DFT results

According to rVV10, PbInTe in R-3m (in the unit cell of InGeTe) has a density of states within about 0.2 eV of the Fermi energy of 0.211 states/eV per atom.
According to optB86b-vdW, Zr2TeS in Pmc21 has a heat of formation of -1.20 eV per atom.